First-principles data

Formula	Space group	Functional	Shear elastic modulus [GPa]	Elastic modulus [GPa]
ordered In0.25Al0.75As	R3m	r2SCAN+rVV10	40	100
SrSnTe2	C2/m	r2SCAN meta-GGA	23	57